Calculated properties

At the r2SCAN meta-GGA level, Ge2 Np1 Rh2 (No. 139) shows a 6d orbital population per Np atom (occupied states) of 2.3, an occupied Np 6d band centre relative to EF of -3.22 eV, a 5f orbital population per Np atom (occupied states) of 4.1, an occupied Np 5f band centre relative to EF of -0.95 eV, a 4d orbital population per Rh atom (occupied states) of 8.3 and an occupied Rh 4d band centre relative to EF of -3.10 eV. According to r2SCAN+rVV10, C8H9N3O3 (No. 4) has a 2p orbital population per N atom (occupied states) of 3.1 and an occupied N 2p band centre relative to the VBM of -5.94 eV.